DFT results

alpha-quartz SiO2, Mg_Si–Na_i, lowest-energy configuration for each charge state | DFT-HSE06 (remark: it may have changed its form; not checked against measurements) | change in defect formation energy at -2% biaxial strain in the (001) plane for charge state -1, with the Fermi level at the VBM: 287 meV
monoclinic ZrO2 (P2_1/c), La_Zr–F_i, lowest-energy configuration for each charge state | DFT-HSE06 (remark: it may have changed its form; not checked against measurements) | change in defect formation energy at -2% biaxial strain in the (001) plane for charge state -2, with the Fermi level at the VBM: 594 meV